the aqueous cleavage of the Si-C bond of SiH-CH2 at a corner of the cage Si4(CH2)6, whose other corners bear H (a cluster model of SiC) by OH⁻, 3 further explicit waters, etchant at 1 mol/L, direct path with no adduct | ωB97M-V/SMD//B3LYP-D4 (remark: this method missed its lab check; the change with temperature is unreliable) | Gibbs energy barrier at 80 °C (largest rise from the reactants or any minimum reached first): 139.9 kJ/mol | log10 of the Eyring rate per bond in s⁻¹ (80 °C, 1 mol/L of etchant): -7.8
aqueous Si–Si hydrolysis of the silicon model cluster Si(OH)$_3$–Si(SiH$_3$)$_3$, in neat water with 3 additional explicit waters, associative route | ωB97M-V/SMD//B3LYP-D4 (remark: this method missed its lab check; the change with temperature is unreliable) | Gibbs energy barrier at 80 °C (largest rise from the reactants or any minimum reached first): 76.1 kJ/mol | log10 of the Eyring rate per bond in s⁻¹ (80 °C, in pure water): 1.6 | Gibbs energy barrier at 160 °C (largest rise from the reactants or any minimum reached first): 89.1 kJ/mol | log10 of the Eyring rate per bond in s⁻¹ (160 °C, in pure water): 2.2
aqueous cleavage of the Si-O bond of Si-OH at a corner of the cube Si8O12, whose other corners bear H (a cluster model of SiO2) by HF2⁻, plus 3 explicit H2O, etchant conc. 1 M, proceeding associatively | ωB97M-V/SMD//B3LYP-D4 (remark: this method missed its lab check; the change with temperature is unreliable) | Gibbs energy barrier at 80 °C (largest rise from the reactants or any minimum reached first): 69.6 kJ/mol | log10 of the Eyring rate per bond in s⁻¹ (80 °C, 1 mol/L of etchant): 2.6
solution-phase Si-Si bond oxidation of Si(SiH$_3$)(OH)$_2$-SiH$_3$ (Si cluster model, oxidizer: H$_2$O$_2$, solvent: water), stepwise oxidation mechanism, 6 additional explicit waters, etchant concentration 1 mol/L | ωB97M-V/SMD//B3LYP-D4 (remark: this method missed its lab check; the change with temperature is unreliable) | Gibbs energy barrier at 80 °C (largest rise from the reactants or any minimum reached first): 99.0 kJ/mol | log10 of the Eyring rate per bond in s⁻¹ (80 °C, 1 mol/L of etchant): -1.8